When Cr (Im-3m) is measured, the work function is 4.51 eV (mean of literature values). Calculations on bcc chromium metal (211) (Cr-terminated, with Cr beneath) with r2SCAN yield a work function of 3.95 eV. Calculations on the (011) surface of La2PdCu (space group Amm2) (ending in half a plane of La over Cu) with r2SCAN yield a work function of 2.76 eV. Calculations on Li5In4 (10-10) (space group P-3m1) (Li2In-terminated, with LiIn2 beneath) with r2SCAN yield a work function of 3.45 eV. Calculations on Ta3Zn2N (111) (space group P4132) (terminated by 3 Zn, with 3 Ta beneath) with r2SCAN yield a work function of 4.55 eV. Calculations on Nb2Rh2GaSb (001) (space group I-42d) (Nb2GaSb-terminated, with 2 Rh beneath) with r2SCAN yield a work function of 4.07 eV. With r²SCAN+rVV10, we obtain for Pr3TiSb5 (10-11) (space group P63/mcm) (PrSb-terminated, with Sb beneath) a work function of 3.97 eV. Calculations on BaPt2Sb2 (11-1) (space group C2/m) (terminated by half a layer of Ba, with Pt beneath) with r2SCAN yield a work function of 2.72 eV. With r2SCAN, we obtain for Ti4AlBi2 (100) (space group I4/mcm) (terminated by half a layer of Bi, with Ti, half a layer of Bi and Ti beneath) a work function of 4.54 eV.